Calculated properties

Sr2Au (I4/mcm), neutral nitrogen interstitial defect, 24-atom cell; DFT-r2SCAN; maximum host-atom displacement Δr_max 0.300 angstrom
Ti3Ru(110) slab (P4/mmm), 4.3 Å film; DFT-r2SCAN; density of states within about 0.2 eV of the Fermi energy 1.194 states/eV per atom
InAl3As3Sb (Amm2), neutral Al vacancy (next to 2 As and 2 Sb), 32-atom cell, from the pure elements; OFR2 (remark: doubtful: it includes the strain energy of another functional's geometry); formation energy E_f 3.19 eV
Li2UBr6(110) slab (C2/m), 11.3 Å film; HISS; magnetic moment 0.22 μB per atom